{"compound": "V2Se3", "space_group": "Cm", "method": "DFT (PBEsol)", "lowest zone-center optical phonon frequency (negative if imaginary) [cm-1]": 83.30}
{"compound": "BaSrIrGa", "space_group": "R3m", "method": "PET-OMAD-S (machine-learned potential)", "lowest zone-center optical phonon frequency (negative if imaginary) [cm-1]": 58.52}
{"compound": "LaCu3P2", "space_group": "C2/m", "method": "DFT (r2SCAN)", "lowest zone-center optical phonon frequency (negative if imaginary) [cm-1]": 59.04}
{"compound": "Ca3Ni7Si2", "space_group": "R-3m", "method": "DFT (r2SCAN)", "lowest zone-center optical phonon frequency (negative if imaginary) [cm-1]": 118.3}
{"compound": "Hf2VS4Se2", "space_group": "C2/m", "method": "rVV10", "lowest zone-center optical phonon frequency (negative if imaginary) [cm-1]": 47.27}
{"compound": "NbW2Si6", "space_group": "I4/mmm", "method": "DFT (PBEsol)", "lowest zone-center optical phonon frequency (negative if imaginary) [cm-1]": 117.7}
{"compound": "BaOsF6", "space_group": "R-3", "method": "DFT (PBEsol)", "lowest zone-center optical phonon frequency (negative if imaginary) [cm-1]": 56.31}
{"compound": "Zr2Ti3N5", "space_group": "Immm", "method": "PET-OMat-S (machine-learned potential)", "lowest zone-center optical phonon frequency (negative if imaginary) [cm-1]": 117.9}
{"compound": "Ti4RhAg", "space_group": "P4/mmm", "method": "DFT (PBEsol)", "lowest zone-center optical phonon frequency (negative if imaginary) [cm-1]": 92.82}
{"compound": "VW3N4", "space_group": "Imm2", "method": "DFT (PBEsol)", "lowest zone-center optical phonon frequency (negative if imaginary) [cm-1]": 131.5}
{"compound": "ZrTeSe4", "space_group": "P2/m", "method": "rev-vdW-DF2", "lowest zone-center optical phonon frequency (negative if imaginary) [cm-1]": 36.38}
{"compound": "Cd4ZnS4Se", "space_group": "R3m", "method": "Stillinger-Weber (force field)", "lowest zone-center optical phonon frequency (negative if imaginary) [cm-1]": 51.88}
{"compound": "In2Ga4Te3Se3", "space_group": "Cm", "method": "MACE-MPA-0+D3(BJ) (machine-learned potential)", "lowest zone-center optical phonon frequency (negative if imaginary) [cm-1]": 39.02}
{"compound": "Bi2InSbTe6", "space_group": "Imm2", "method": "DFT (PBEsol)", "lowest zone-center optical phonon frequency (negative if imaginary) [cm-1]": 22.84}
{"compound": "ZrRh8Sb2", "space_group": "Immm", "method": "PET-OMAD-S (machine-learned potential)", "lowest zone-center optical phonon frequency (negative if imaginary) [cm-1]": 74.91}
{"compound": "MoReSe4", "space_group": "Pmmn", "method": "rVV10", "lowest zone-center optical phonon frequency (negative if imaginary) [cm-1]": 21.71}
{"compound": "Cs3TaO4", "space_group": "I-42m", "method": "DFT (PBEsol)", "lowest zone-center optical phonon frequency (negative if imaginary) [cm-1]": 33.81}
{"compound": "V3Cr4", "space_group": "R3m", "method": "SevenNet-l3i5 (machine-learned potential)", "lowest zone-center optical phonon frequency (negative if imaginary) [cm-1]": 162.6}
{"compound": "Au5Cu4", "space_group": "I4/mmm", "method": "SevenNet-0 (machine-learned potential)", "lowest zone-center optical phonon frequency (negative if imaginary) [cm-1]": 39.54}
{"compound": "MgAu2AgAl2", "space_group": "P-3m1", "method": "PET-MAD-S 1.6 (machine-learned potential)", "lowest zone-center optical phonon frequency (negative if imaginary) [cm-1]": 55.77}
{"compound": "AuCrTe2", "space_group": "R-3m", "method": "DFT (PBEsol)", "lowest zone-center optical phonon frequency (negative if imaginary) [cm-1]": 50.85}
{"compound": "Ba3Al4", "space_group": "Immm", "method": "PET-MAD-S 1.6 (machine-learned potential)", "lowest zone-center optical phonon frequency (negative if imaginary) [cm-1]": 52.07}
{"compound": "Ba2Au", "space_group": "I4/mcm", "method": "PET-MAD-S 1.6 (machine-learned potential)", "lowest zone-center optical phonon frequency (negative if imaginary) [cm-1]": 38.33}
{"compound": "BaRhO6I", "space_group": "P312", "method": "DFT (PBEsol)", "lowest zone-center optical phonon frequency (negative if imaginary) [cm-1]": 92.28, "mean clamped-ion dielectric constant": 5.642, "n_∞ (orientational average)": 2.375}